Computed values

Calculations on rhombohedral Sn3PS4Cl3 (R3) with r²SCAN+rVV10 yield a formation energy of -0.68 eV per atom.
With r2SCAN, we obtain for trigonal GaInNi4Zr2 (P-3m1) a formation energy of -0.50 eV per atom.
Calculations on triclinic SmCoSe2O6Cl (P-1) with r²SCAN+U yield a formation energy of -1.76 eV per atom.
Calculations on triclinic Sn2MnBaF8 (P-1) with r²SCAN+U+rVV10 yield a formation energy of -2.95 eV per atom.
With r²SCAN+rVV10, we obtain for monoclinic IrTa2Se6 (C2/m) a formation energy of -0.73 eV per atom.
With r²SCAN+U, we obtain for tetragonal Fe2Cu2La2Ba2O11 (P4mm) a formation energy of -2.27 eV per atom.
With r2SCAN, we obtain for triclinic Pt2PbO4 (P-1) a formation energy of -0.86 eV per atom.
Calculations on monoclinic Ni4Ti3As4 (Pm) with r2SCAN yield a formation energy of -0.76 eV per atom.
Calculations on triclinic C22H18CuLu2N2O18 (P-1) with r²SCAN+rVV10 yield a formation energy of -0.86 eV per atom.
With r2SCAN, we obtain for orthorhombic RbYSe2O6 (Pnma) a formation energy of -1.94 eV per atom.
Calculations on tetragonal Zn4Ir2La (P42/mnm) with r2SCAN yield a formation energy of -0.48 eV per atom.
Calculations on La2FePtN (P4/mmm) with r2SCAN yield a formation energy of -0.99 eV per atom.